Calculated properties

[PET-OMAD-S (machine-learned potential)] trigonal In2AlAs2Sb [P3m1]: bulk modulus K = 51 GPa
[DFT (PBE)] monoclinic ordered Sc0.6In0.4N(100) slab [C2/m], 4.7 Å thick film: vacuum work function = 4.97 eV